Compound; Space group; Theory; Result
RbSc2O3F; P2_1/m; r²SCAN+rVV10; "volumetric mass density 3.51 g/cm3; formation energy with respect to competing phases 145 meV/atom; E_coh 6.15 eV per atom"
Pd3Sn; Pm-3m; BEEF-vdW; "volumetric mass density 10.77 g/cm3; DOS at the Fermi level 0.21 per eV per atom"